First-principles data

r²SCAN run on ordered Zr₀.₅Ti₁.₅Mn (P4/mmm) finished: interband ε2 at 3 eV = 22, interband ε2 at 5 eV = 9.2